Simulation summary

r2SCAN+rVV10 gives the (0 0 1) surface plane of InAlTe2 (indium aluminum telluride) in C2/c, No. 15 a VBM depth below vacuum of 4.96 eV.
r2SCAN gives Cs2GeAs2 in Ibam an average volume per atom of 37.4 Å³/atom.
r2SCAN0 predicts that Ba7Ca16GeBr48 in P31m, No. 157 has a net magnetization of 0.00 μ_B/atom.
r2SCAN+rVV10 predicts that MgZnBe3Se3S2 in Cmc21, No. 36 has a calculated direct band gap of 3.39 eV.
r2SCAN predicts that the (3 2 1) surface plane of Zn16S15 (zinc sulfide) in I-43m, No. 217 has an E_surf of 0.69 J/m^2.
RPBE gives the (0 0 1) surface plane of Mg-Rh-Pt-Bi compound Mg2Rh2PtBi in P4/nmm, No. 129 a RPBE ΔE_ads(*H) of -0.49 eV.
r2SCANh predicts that Cs3La2AuS4 (cesium lanthanum gold sulfide) in P21/m, No. 11 has a calculated electronic band gap of 1.49 eV.
r2SCAN+D4 gives Bi3Te4 (bismuth telluride) in R-3m, No. 166 a heat of formation of -0.19 eV atom⁻¹.
r2SCAN+rVV10 gives Ga2SeS2 in P-3m1, No. 164 a crystal density of 4.37 g/cm^3 and a cohesive energy of 3.66 eV atom⁻¹.
r2SCAN+rVV10 predicts that CsAuIn2S4 (cesium gold indium sulfide) in P-3m1, No. 164 has a G-modulus of 15 GPa and a modulus of elasticity in tension of 40 GPa.
r2SCAN predicts that Ga2W6N9 in P-62m has a G-modulus of 88 GPa and a modulus of elasticity in tension of 227 GPa.
r2SCAN gives Ni11CuSn2Te4 (nickel copper tin telluride) in P4mm, No. 99 (remark: the magnetic order is undecided) a largest atomic magnetic moment of 0.21 Bohr magnetons, a magnetic polarization J of 0.04 T, an absolute DOS spin polarization at E_F of 0.00 % and an E(lowest non-FM order) − E(FM) of 0.0 meV per magnetic atom.